Calculations on CoNi3Cu2 in P3m1 (+2.4% uniaxial strain along [11-20]) with mBEEF yield a density of states within about 0.2 eV of the Fermi energy of 0.840 states/eV per atom, a spin polarisation in the vicinity of the Fermi level of -64.65 % and a maximum spin magnetic moment on a single atom of 1.897 Bohr magnetons.
With DFT-LDA, we obtain for Hf₃PdCoNiAl₃ in P6̄ a density of states within about 0.2 eV of the Fermi energy of 0.427 states/eV per atom.
Calculations on In₃Te₄ in R3̄m (-3% uniaxial deformation along [0001]) with DFT (r2SCAN) yield a density of states within about 0.2 eV of the Fermi energy of 0.200 states/eV per atom.
Calculations on LaPtCuIn₂ in P4/nmm with DFT (r2SCAN) (remark: doubtful) yield a density of states within about 0.2 eV of the Fermi energy of 0.639 states/eV per atom.
With hybrid DFT (HSE06), we obtain for EuMgSb in I4/mmm a density of states within about 0.2 eV of the Fermi energy of 0.170 states/eV per atom, a spin polarisation in the vicinity of the Fermi level of 39.38 % and a maximum spin magnetic moment on a single atom of 6.715 Bohr magnetons.
With hybrid DFT (HSE06), we obtain for BaBi₂ in Fd3̄m a density of states within about 0.2 eV of the Fermi energy of 0.442 states/eV per atom.
With MS1, we obtain for In₃AlN₂As₂ in Cm a density of states within about 0.2 eV of the Fermi energy of 0.043 states/eV per atom.
With DFT (PBEsol), we obtain for ZrHfSi in I4/mmm a density of states within about 0.2 eV of the Fermi energy of 0.587 states/eV per atom, a Hill shear modulus of 69.16 GPa, a Hill-averaged Young's modulus of 177.5 GPa, a c11 of 187.1 GPa, a c12 of 136.1 GPa and a c13 of 72.31 GPa.
Calculations on LaTa₂Ge₂ in I4/mmm with DFT (r2SCAN) yield a density of states within about 0.2 eV of the Fermi energy of 0.298 states/eV per atom.
Calculations on Mo3Ru2 in R-3m with MS-B86bl yield a density of states within about 0.2 eV of the Fermi energy of 0.796 states/eV per atom.
Calculations on CaHgZnSi₂ in I4̄m2 with HISS yield a density of states within about 0.2 eV of the Fermi energy of 0.150 states/eV per atom.
With hybrid DFT (HSE06), we obtain for Zr₈Mo in I4/mmm a density of states within about 0.2 eV of the Fermi energy of 1.245 states/eV per atom.
With LDA+U, we obtain for YbPd₃B in Pm3̄m a density of states within about 0.2 eV of the Fermi energy of 3.326 states/eV per atom.
With WC, we obtain for WTe₂F in R3̄m a density of states within about 0.2 eV of the Fermi energy of 0.540 states/eV per atom and a mean Fermi speed of 4.164 10⁵ m/s.
Calculations on K₂MoF₆ in P3̄m1 with DFT (r2SCAN) (remark: doubtful: the cells may be in different spin or electronic states, so their differences needn't come from the stated change) yield a density of states within about 0.2 eV of the Fermi energy of 0.848 states/eV per atom, a spin polarisation in the vicinity of the Fermi level of 100 % and a maximum spin magnetic moment on a single atom of 1.736 Bohr magnetons.
With PBEsol+SOC, we obtain for SrCu in P6₃/mmc a density of states within about 0.2 eV of the Fermi energy of 0.570 states/eV per atom.
With DFT (r2SCAN), we obtain for Na₂Hg₂CaBi₂ in R3̄m (biaxially strained by -2% in the (0001) plane) a density of states within about 0.2 eV of the Fermi energy of 0.357 states/eV per atom, a strain energy of 4.829 meV per atom and an average of the two in-plane principal stresses (tension taken as positive) of -1.183 GPa.
Calculations on TaMoW₆ in Cmmm with LDA (VWN) (remark: doubtful) yield a density of states within about 0.2 eV of the Fermi energy of 0.414 states/eV per atom.
Calculations on HfGaS2 in R-3m with hybrid DFT (HSE06) yield a density of states within about 0.2 eV of the Fermi energy of 0.345 states/eV per atom and a mean Fermi speed of 6.856 10⁵ m/s.
Calculations on Nb₂GeSTe in P3m1 with DFT-LDA yield a density of states within about 0.2 eV of the Fermi energy of 0.471 states/eV per atom.
Calculations on Zr₄PtCu in I422 (biaxially strained by +2% in the (100) plane) with LAK yield a density of states within about 0.2 eV of the Fermi energy of 0.946 states/eV per atom.
Calculations on Nb₃Ir in Pm3̄n (biaxially strained by -2.4% in the (111) plane) with DFT-LDA yield a density of states within about 0.2 eV of the Fermi energy of 0.707 states/eV per atom.
Calculations on NiAu₄ in Immm (using the PdAu₄ cell parameters) with rVV10 yield a density of states within about 0.2 eV of the Fermi energy of 0.636 states/eV per atom.
With DFT-LDA, we obtain for PdAgSb4 in P4/mmm a density of states within about 0.2 eV of the Fermi energy of 0.390 states/eV per atom.